Calculated properties

When the (100) surface of CdHg2SSe2 in Cmc21 (6.4 Å film) is calculated with Stillinger-Weber (force field), the surface energy per unit area is 0.5 J m⁻². We ran DFT-LDA on the (110) surface of Cd2OSe in I-42d (5.9 Å film) (remark: doubtful: it includes the strain energy of another functional's geometry) and found that its surface energy per unit area is 0.6 J m⁻². When a (101)-oriented Au4 Pt1 surface in I4/m (10.3 Å film) is calculated with AM05 (remark: doubtful: it includes the strain energy of another functional's geometry), the surface energy per unit area is 1.7 J m⁻². We ran HSE06 hybrid DFT on the (10-10) surface of Li3TbBi2 in P-3m1 (8.0 Å film) (remark: doubtful: it includes the strain energy of another functional's geometry) and found that its surface energy per unit area is 0.9 J m⁻². We ran PET-OMAD-S (machine-learned potential) on a (001)-oriented Ga2 Ir1 Sc1 surface in P21/m (9.6 Å film) and found that its surface energy per unit area is 1.1 J m⁻². When the (11-20) surface of Pb2CdSnSe4 in R3m (6.3 Å film) is calculated with DFT-LDA (remark: doubtful: it includes the strain energy of another functional's geometry), the surface energy per unit area is 0.5 J m⁻². We ran optB86b-vdW on a (0001)-oriented hcp calcium metal surface (12.8 Å film) (remark: doubtful: it includes the strain energy of another functional's geometry) and found that its surface energy per unit area is 0.5 J m⁻². When the (001) surface of CdO in Fm-3m (16.5 Å film) is calculated with SevenNet-0 (machine-learned potential), the surface energy per unit area is 0.5 J m⁻². When CdO (Fm-3m) is measured, the mean surface energy is 0.5 J/m² (rough surface enthalpy from heat of dissolution of powder, heat of solution calorimetry). When a (010)-oriented La6 S2 Se1 Te3 surface in C2/m (12.9 Å film) is calculated with PET-MAD-S 1.6 (machine-learned potential), the surface energy per unit area is 1.0 J m⁻². When the (100) surface of Ta2WB2 in P4/mbm (15.2 Å film) is calculated with GGA-PBEsol, the surface energy per unit area is 4.1 J m⁻². We ran HSE06 hybrid DFT on the (110) surface of RhPdZnGa in P4mm (6.4 Å film) (remark: doubtful: it includes the strain energy of another functional's geometry) and found that its surface energy per unit area is 1.4 J m⁻². When the (110) surface plane of barium chromate(VI) (BaCrO4) in I41/amd (8.3 Å film) is calculated with AM05, the surface energy per unit area is 0.4 J m⁻².